First-principles data

trigonal Cu6Pd4Po4Te7 (space group #164)
functional: DFT (r2SCAN)
density ρ: 8.88 g/cm^3
signed distance to the hull of all other phases (positive above): 128 meV per atom
E_coh: 3.13 eV/atom
DOS at EF: 0.59 per eV per atom

tetragonal BiMgSbO6 (space group #102)
functional: DFT (r2SCAN)
density ρ: 6.95 g/cm^3
signed distance to the hull of all other phases (positive above): 15 meV per atom
E_coh: 4.26 eV/atom

tetragonal BaPd2O4 (space group #88)
functional: DFT (r2SCAN)
density ρ: 6.73 g/cm^3
signed distance to the hull of all other phases (positive above): 76 meV per atom
E_coh: 4.37 eV/atom
DOS at EF: 0.46 per eV per atom

orthorhombic LaRhS3 (space group #62)
functional: r²SCAN+rVV10
density ρ: 5.80 g/cm^3
signed distance to the hull of all other phases (positive above): 2 meV per atom
E_coh: 5.45 eV/atom

monoclinic SrIr2O6 (space group #12)
functional: DFT (r2SCAN)
density ρ: 7.46 g/cm^3
signed distance to the hull of all other phases (positive above): 13 meV per atom
E_coh: 5.08 eV/atom

monoclinic Tl3In3Se2S4 (space group #12)
functional: DFT (r2SCAN)
density ρ: 6.82 g/cm^3
signed distance to the hull of all other phases (positive above): 14 meV per atom
E_coh: 3.21 eV/atom

rhombohedral CaPtO3 (space group #148)
functional: DFT (r2SCAN)
density ρ: 7.38 g/cm^3
signed distance to the hull of all other phases (positive above): 76 meV per atom
E_coh: 4.97 eV/atom

orthorhombic TlGaAl2S5 (space group #33)
functional: DFT (r2SCAN)
density ρ: 3.79 g/cm^3
signed distance to the hull of all other phases (positive above): 7 meV per atom
E_coh: 4.04 eV/atom